Simulation summary

Crystal; Functional; Remark; Result
Pm-3m PrCd(100) on I41/a SrMoO4(001); r²SCAN+rVV10 with HSE06 band edges; "this method failed a lab check: a barrier's change between two metals on one substrate; 4f levels left out"; "electron barrier 0.42 eV; hole barrier 4.77 eV"
GaN channel with a Sc0.6Nb0.4O1.9 dielectric; r²SCAN with hybrid band edges; a learned potential made the glass; hole barrier 1.259 eV
CuS2 contact on ZnTe(001); r²SCAN with HSE06 band edges; this method failed its lab check; "electron barrier 1.93 eV; hole barrier 0.03 eV"
Ba0.5Pb0.5ZrO3/PbHfO3, strained to Ba0.5Pb0.5ZrO3 (001); a dielectric-dependent hybrid with spin–orbit coupling; this method failed a lab check: barrier for electrons; electron barrier from the first layer into the second -1.093 eV
Fm-3m Co(111)/P3_121 GaPO4(0001) stack; r²SCAN+rVV10 with HSE06 band edges; this method failed a lab check: a barrier's change between two metals on one substrate; "electron barrier 2.29 eV; hole barrier 4.43 eV"
Pm-3m PrHg(100) on an I-4 ZnIn2Se4(100) substrate; r²SCAN+rVV10; this method failed a lab check: work of separation; work of separation 2.22 J/m²
Sr-terminated SrVO3(001)–In(101) interface; r²SCAN+rVV10; -; "work of separation 0.64 J/m²; work of adhesion (at most twice the metal's surface energy) 0.64 J/m²; contact angle 76 degrees; spacing 2.95 Å"
Cu(111) on Li2SiO3(100) (lithium metasilicate structure); r²SCAN+rVV10 with HSE06 band edges; -; electron barrier 3.56 eV
Si channel with a Mg0.6Ti0.4O1.4 dielectric; dielectric-dependent PBE0; "a learned potential made the glass; this method failed its lab check"; computed insulator gap 5.853 eV
Cr(110) on Ta-ended TaN(0001) (ε-TaN structure); r²SCAN+rVV10; -; "work of separation 5.42 J/m²; work of adhesion (at most twice the metal's surface energy) 5.42 J/m²; contact angle 43 degrees; spacing 2.20 Å"
Ia-3 Y2O3(110)/F-43m AlP(110) heterojunction; r²SCAN+rVV10 with HSE06 band edges; -; "valence offset (film less substrate) -2.69 eV; conduction offset (film less substrate) 0.72 eV"
NiSb on SiGe(001); r²SCAN with HSE06 band edges; this method failed its lab check; "electron barrier 0.81 eV; hole barrier 0.23 eV"